DFT results

We ran DFT-r2SCAN on F on C's site next to interstitial O in 4H-SiC (space group P63mc) (4H polytype, charge +1, on the C site with 4 Si at 1.89 Å, atom: F with 2 Si at 1.74 to 1.76 Å and 1 O at 2.07 Å, part of the defect) and found that its Bader charge of F (ground state) is -0.95 e. We ran DFT-r2SCAN on interstitial F at the coherent twin boundary on (111) in Ir (space group Fm-3m) and found that its Bader charge of F (on the lowest site in the fault) is -0.66 e, its distance from F to its nearest atom (on the lowest site in the fault) is 2.011 Å, its Bader charge of F (far from the fault) is -0.66 e, its distance from F to its nearest atom (far from the fault) is 2.009 Å and its relaxation volume (far from the fault) is 14.3 Å³. When F on O's site next to In on Sn's site in rutile SnO2 (space group P42/mnm) (charge 0, atom: F with 2 Sn at 2.15 to 2.16 Å, 1 In at 2.29 Å and 1 O at 2.67 Å, part of the defect) is calculated with DFT-r2SCAN, the Bader charge of F (ground state) is -0.79 e. We ran r²SCAN on r²SCAN+rVV10 geometries on a surface F atom (bonded to Hf; 0.5 Å below the adsorbate-free surface's top heavy atom) beside intact adsorbed MoO2Cl2 on fluorinated monoclinic HfO2(-111) surface (18.3 F/nm²) (adsorbed at a surface density of 0.76 × 10¹⁴ per cm²) (remark: the surface is metastable, as it has a lower form; a bond of the surface opens) and found that its Bader charge of F (ground state) is -0.68 e and its Bader charge of F (with the core hole, counting its charge) is 0.04 e. When an F atom (bonded to Hf) of intact adsorbed HfF4 on (111) surface of TiN with a full oxygen overlayer where the next nitrogen layer would lie and hydrogen on every third oxygen atom (adsorbed at a surface density of 1.08 × 10¹⁴ per cm²) is calculated with r²SCAN on r²SCAN+rVV10 geometries (remark: an idealized termination), the Bader charge of F (ground state) is -0.68 e. We ran r²SCAN on r²SCAN+rVV10 geometries on an F atom (bonded to Mo, and to Ni of the surface) of intact adsorbed MoF6 on bare (010) surface of NiSi (space group Pnma, b < a and b < c) (adsorbed at a surface density of 0.89 × 10¹⁴ per cm²) (remark: the thin slab distorts; the surface is metastable, as it has a lower form; partly dissociated, with a bond stretched by over 18%; at best metastable, as a reacted form is lower) and found that its Bader charge of F (ground state) is -0.70 e, its Bader charge of F (with the core hole, counting its charge) is -0.03 e and its adsorbate's gain of Bader electrons with the core hole (which overstates the charge transfer) is 0.60. We ran r²SCAN on r²SCAN+rVV10 geometries on an F atom (bonded to Si of the surface) of reacted SiMe3F (split into C3H9Si (on Si) and F (on Si)) on clean Si(100)-p(2×2) surface with asymmetric dimers (adsorbed at a surface density of 0.85 × 10¹⁴ per cm²) (remark: other products may be lower) and found that its Bader charge of F (ground state) is -0.86 e, its Bader charge of F (with the core hole, counting its charge) is -0.06 e and its adsorbate's gain of Bader electrons with the core hole (which overstates the charge transfer) is 0.09. We ran r²SCAN on r²SCAN+rVV10 geometries on an F atom (in F2Si; bonded to Si; one of 2 alike) of reacted SiF2 (inserted into a surface Si-O bond) on a-SiO2 with OH coverage of 4.1 nm⁻² (adsorbed at a surface density of 0.69 × 10¹⁴ per cm²) (remark: one small patch, and a learned potential made the glass; the surface is metastable, as it has a lower form; other products may be lower) and found that its Bader charge of F (ground state) is -0.83 e, its Bader charge of F (with the core hole, counting its charge) is 0.00 e and its adsorbate's gain of Bader electrons with the core hole (which overstates the charge transfer) is 0.54. When an F atom (in F4Mo; bonded to Mo; one of 3 alike) of reacted MoF6 (split into F4Mo (on Al and O) and 2 × F (on Al)) on bare alpha-Al2O3 (0001) (adsorbed at a surface density of 0.73 × 10¹⁴ per cm²) is calculated with r²SCAN on r²SCAN+rVV10 geometries (remark: other products may be lower; less sure, as electrons probably drifted into a level that the hole pulls down), the Bader charge of F (with the core hole, counting its charge) is 0.05 e and the adsorbate's gain of Bader electrons with the core hole (which overstates the charge transfer) is 0.46. When an F atom (bonded to Ta; F-Ta 1.88 Å) of intact adsorbed TaF5 on adsorbate-free Ru(0001) (adsorbed at a surface density of 0.99 × 10¹⁴ per cm²) is calculated with r²SCAN on r²SCAN+rVV10 geometries (remark: a charge-transfer final state, so the main line may lie higher), the Bader charge of F (with the core hole, counting its charge) is 0.03 e and the adsorbate's gain of Bader electrons with the core hole (which overstates the charge transfer) is 0.75. We ran DFT-r2SCAN on the N_O-F_O associate in InGaZnO4 (space group P2/m, no. 10) (Ga and Zn ordered in rows, charge 0, on the O site with 2 Ga at 1.88 to 2.15 Å and 2 Zn at 1.97 Å and the O site with 2 Ga at 1.89 to 1.90 Å and 2 Zn at 1.99 to 2.34 Å, atom: F with 1 Ga at 1.92 Å and 2 Zn at 2.06 to 2.22 Å, part of the defect) and found that its Bader charge of F (ground state) is -0.81 e. When F migration by the interstitial mechanism in W (space group Pm-3n) (at the highest saddle for diffusion in three dimensions, F next to 5 W) is calculated with DFT-r2SCAN, the Bader charge of F is -0.83 e and the Bader volume of F is 7.3 Å³. When an added F atom (bonded to 2 Hf at 2.23 to 2.45 Å and 1 W at 2.31 Å; 1.9 Å into the orthorhombic Hf0.5Zr0.5O2 from the electrode's outer plane that the polarization points away from) at F on O's site (1.9 Å into the orthorhombic Hf0.5Zr0.5O2 from the electrode's outer plane that the polarization points away from) in a stack of slab of orthorhombic Hf0.5Zr0.5O2 between the (001) faces of two tungsten electrodes, with a further 6.0 O atoms per square nanometre is calculated with DFT-r2SCAN (remark: one small model of the interface; the stack has a lower, rebuilt form), the Bader charge of F (ground state) is -0.82 e and the gain of electrons on the atom with a core hole (in the bands within about 1 eV of the Fermi level) is 0.00. We ran r²SCAN on r²SCAN+rVV10 geometries on a surface F atom (bonded to Al of the adsorbate; 1.8 Å above the adsorbate-free surface's top heavy atom) beside reacted AlMe2(OiPr) (split into C4H10AlFO (with F from the slab, on F) and CH3 (on Si)) on β-Si3N4(0001) with 6.0 F and 6.0 NH per nm² (adsorbed at a surface density of 0.67 × 10¹⁴ per cm²) (remark: other products may be lower) and found that its Bader charge of F (ground state) is -0.87 e and its Bader charge of F (with the core hole, counting its charge) is -0.01 e. We ran r²SCAN on r²SCAN+rVV10 geometries on an F atom (in C5HF6O2; bonded to C; one of 6 alike) of reacted hexafluoroacetylacetone (enol) (split into C5HF6O2 (on Zr) and H (on O)) on (-111)-oriented monoclinic ZrO2 after surface hydroxylation (4.5 × 10¹⁴ OH/cm² in bridging sites) (adsorbed at a surface density of 0.75 × 10¹⁴ per cm²) (remark: other products may be lower) and found that its Bader charge of F (ground state) is -0.68 e, its Bader charge of F (with the core hole, counting its charge) is 0.06 e, its adsorbate's gain of Bader electrons with the core hole (which overstates the charge transfer) is 0.08 and its range of the initial-state F 1s shifts over the like atoms (highest less lowest) is 0.33 eV. We ran r²SCAN on r²SCAN+rVV10 geometries on an F atom (in F4W; bonded to W; F-W 1.87 Å) of reacted WF6 (split into F4W (on Al and N) and 2 × F (on Al)) on bare AlN(10-10) (coverage 1.08 per nm²) (remark: other products may be lower) and found that its Bader charge of F (ground state) is -0.60 e, its Bader charge of F (with the core hole, counting its charge) is 0.06 e and its adsorbate's gain of Bader electrons with the core hole (which overstates the charge transfer) is 0.48. We ran r²SCAN on r²SCAN+rVV10 geometries on an F atom (bonded to 2 Mo of the surface; F-surface Mo 2.08 to 2.20 Å) of reacted NF3 (split into N (on Mo) and 3 × F (on Mo)) on Mo(110)-(2×1) with 0.5 ML of O in threefold hollow sites (adsorbed at a surface density of 0.89 × 10¹⁴ per cm²) (remark: other products may be lower) and found that its Bader charge of F (ground state) is -0.69 e, its Bader charge of F (with the core hole, counting its charge) is -0.03 e and its adsorbate's gain of Bader electrons with the core hole (which overstates the charge transfer) is 0.42. We ran DFT-r2SCAN on F trapped at a vacancy of N in TaN (space group P-62m, no. 189) (nearest neighbors of F: 5 Ta) and found that its Bader charge of F is -0.87 e and its Bader volume of F is 8.6 Å³.